adsorbed SiH3I on Si-terminated CoSi2(111) by rev-vdW-DF2 -> Si–H bond length in the adsorbate 1.49 Å, Si–I bond length in the adsorbate 2.48 Å